1. bare molybdenum(110), MoO2Cl2 adsorbed on a full inhibitor layer of 1,2,4-triazole (bound by triazole → C2H3N3*; 2.6 per nm²), 1.54 nm² cell: r2SCAN+rVV10 shortest O–Mo distance between the molecule and the surface (O in the molecule, Mo in the surface) 2.05 angstrom, shortest Mo–N distance between the molecule and an inhibitor (Mo in the molecule, N in the inhibitor) 2.09 angstrom, z-position of the precursor Mo relative to the top heavy atom of the undisturbed layer 0.6 angstrom, sum of the Bader net atomic charges over the adsorbed molecule -0.89 e